{"formula": "La8SiBi3Te4", "sg": "R-3m", "xc": "r²SCAN+rVV10", "mean imaginary part of the interband dielectric function from 800 to 2500 nm": 1.9}